Compound & Space group & System & Method & Remark & Result \\
\hline
Br3 Cl1 Os1 & No. 9 & - & r2SCAN meta-GGA & - & highest spin magnetic moment among all atomic sites 1.179 Bohr magnetons \\
Rb2InBiI6 & Fm-3m & - & GW (G₀W₀@r2SCAN) & - & computed energy band gap 1.10 eV \\
Al1 As4 B1 Ga2 & No. 8 & (010) face, 3.8 Å thick film & DFT-LDA & - & E_vac − E_CBM 3.90 eV \\
Au6 In1 Mg1 & No. 187 & neutral Au-site vacancy (site 1 of 2), supercell size: 24 atoms & HSE06 hybrid DFT & - & electronic DOS in a window of about ±0.4 eV centered on the Fermi energy 0.277 states/eV per atom \\
Sc4C3 & I-43d & Ru substituting for Sc, 1 in 16 & r2SCAN meta-GGA & - & ΔE_sub 2.74 eV \\
Ba2HfTaO6 & Fm-3m & K substituting for Ba, 1 in 8 & DFT (PBEsol) & - & ΔE_sub 0.76 eV \\
Ni1 Sn2 & No. 62 & (100) face, 10.1 Å thick film & DFT-LDA & - & electronic DOS in a window of about ±0.2 eV centered on the Fermi energy 0.644 states/eV per atom \\
Ag5 In2 Sn1 & No. 47 & neutral Ag-site vacancy (site 3 of 4), supercell size: 32 atoms & DFT-LDA & doubtful: the k-mesh, or the interpolation on it, may be too coarse & electronic DOS in a window of about ±0.4 eV centered on the Fermi energy 0.332 states/eV per atom \\